Simulation summary

the reaction AlH(CH3)2* → AlH(CH3)* + CH3* on Al-terminated θ-CuAl2(001) precovered with 15.7 Al per nm², 1.46 nm² cell by harmonic transition-state theory on RPBE//rev-vdW-DF2 -> 200 °C forward rate constant, log10(k/s⁻¹) 9.0, 300 °C forward rate constant, log10(k/s⁻¹) 9.5, 400 °C forward rate constant, log10(k/s⁻¹) 9.9, log10 k_b (s⁻¹ per site, unit coverages) at 300 °C 5.7, log10 of the reactive sticking probability at 300 °C -2.0
amorphous In-Zn oxide (In:Zn = 1:2), In atom (bonded to 6 O; 3.62 Å from the defect) at an O vacancy holding one H (charge -1; as H on metal; the missing O was bonded to 1 In and 2 Zn; nearest metals Zn at 1.8 Å, Zn at 2.0 Å, In at 2.2 Å, In at 3.2 Å and Zn at 3.3 Å) by r2SCAN (remark: not checked against measurements; a learned potential made the glass; it may ionize in a larger cell; metals trap two of the electrons, and in HSE06 such forms are almost never as stable as charge +1; without the cell's charged background, about 0.2 eV higher per unit of positive charge; with the core hole its sign may differ) -> initial-state indium 1s core-electron binding energy minus its mean value in the film without defects 0.01 eV, initial-state In 1s core-level shift (CLS) from the same atom's binding energy in the pristine structure 0.08 eV
zinc-blende Ge₀.₅Si₀.₅ (F4̄3m, no. 216), W substitutional on Ge (WGe), ordered structure, neutral charge state, 2 unpaired electrons by r2SCAN + T-matrix (remark: not checked against measurements; leaves out scattering by the defect's spin or reorientation; the real, disordered material conducts heat much less well) -> phonon frequency at the scattering resonance 2.2 THz
bond scission of NbI⁺ in vacuum leading to separated Nb⁺ and I by ωB97M-V//ωB97X-D3(BJ) (remark: not checked against measurements; includes a large, rough spin-orbit shift; an atom's spin-orbit lowering may be too small) -> energy change on dissociation at 0 K 2.62 eV
gas-phase dissociative electron attachment e⁻ + HfCp(OMe)2 → HfCp(OMe)⁻ + OCH3 by ωB97M-V//ωB97X-D3(BJ) (remark: not checked against measurements) -> 0 K thermochemical limit for the reaction 4.70 eV
the reaction CH2CCH2* → CH2CCH* + H* on Si-terminated MnP-type RhSi(011) (axes b < a < c) by rev-vdW-DF2 (remark: not checked against measurements) -> Δ_rE for separately adsorbed species 0.39 eV
β-Si3N4(0001) with 6.0 NH2 and 6.0 NH per nm², etch step (*N)2(*NH)SiBr + HF(g) + H2O(g) → (*N)2SiBrF···*NH2 + H2O(g) (HF adding across the Si-N back bond (to *NH), with H2O as the proton's relay), 1.50 nm² cell by r2SCAN+rVV10 (remark: not checked against measurements) -> co-adsorption energy of the two reactant molecules (negative if bound) -1.26 eV
third intermediate in the aqueous cleavage of the Si-O bond of SiF3-OB(OH)3⁻ (a cluster model of borosilicate glass) by water, 3 further explicit waters, in pure water, associative path; at this point: adduct by B3LYP-D4/C-PCM -> Si-O bond distance (bond to the leaving group) 1.852 Å